Within r²SCAN, monoclinic O5PtRh2 [C2/c] is found to have a shear modulus of 85 GPa and a Young's modulus of 226 GPa.